First-principles data

Fe-Co-Pt compound Fe3Co2Pt (P-3m1, no. 164), (10-10) slab, 10.5 Å film
functional: HSE06 hybrid DFT
density of states within about 0.2 eV of the Fermi level: 0.277 states/eV per atom
spin polarisation near the Fermi level: -27.38 %

Pd3CuGa2 (Ibam), (010) surface, 19.7 Å film
functional: DFT (PBEsol)
computed band gap: 0.00 eV